Calculated properties

r2SCAN run on Sc4MgB4ON2 (space group R3m) finished: density = 3.71 g/cm³, energy above competing phases = 92 meV/atom, cohesive energy = 6.16 eV/atom, states at Fermi level = 0.21 per eV per atom